Calculated properties

formula	symmetry	system	method	remark	result
ScTiMo4	F-43m	-	HSE	-	wavenumber of the lowest-lying optical phonon at the Brillouin zone centre (negative if imaginary) 182.3 cm⁻¹
LiVCoAl	F4̄3m, #216	-	WC	doubtful: the gap is so narrow that the bands may be inverted	hole eff. mass (directional harmonic avg.) 0.370 mₑ
HfTiNbSe₆	R3, #146	-	r2SCAN+D3(BJ)	-	formation enthalpy -1.24 eV/atom
fluorite-type CoSi2	Fm-3m	+6.75% shear strain between [110] and [001]	HSE03	-	calculated band-gap energy 0.00 eV
SrCu₂O₂	I4₁/amd, #141	biaxial ε_∥ = +1%, (001) plane	GGA-PBEsol	without LO-TO splitting	highest phonon wavenumber at q = 0 (without LO–TO splitting) 611 cm⁻¹
BaYAuTe₃	Cmcm, #63	-	GGA-PBEsol	without LO-TO splitting	highest phonon wavenumber at q = 0 (without LO–TO splitting) 164 cm⁻¹
TiPt2S2Se4	P3m1	at 2 GPa	DFT-LDA	-	mean atomic volume 18.4 Å³ per atom
Zn₅Cu₃	P4/mmm, #123	-	r2SCAN+D3(BJ)	-	density of states within about 0.2 eV of the Fermi energy 0.216 states/eV per atom
CaPbCl₄	P4/mmm, #123	-	optB88-vdW	-	wavenumber of the lowest-lying optical phonon at the Brillouin zone centre (negative if imaginary) 39.75 cm⁻¹
Mg₃BeSe₄	P4̄3m, #215	-	GGA-PBEsol	-	mean atomic volume 23.6 Å³ per atom
Cs₃TeO₃F₃	R3, #146	-	GGA-PBEsol	-	wavenumber of the lowest-lying optical phonon at the Brillouin zone centre (negative if imaginary) 31.57 cm⁻¹; average high-frequency dielectric constant 2.790; n_∞ (orientational average) 1.670; optical birefringence (extraordinary minus ordinary) -0.017
MnFeGa2	Fm-3m	-	HSE	-	density of states within about 0.2 eV of the Fermi energy 0.323 states/eV per atom; spin polarization near the Fermi level -21.41 %; maximum atom-resolved spin moment 4.051 Bohr magnetons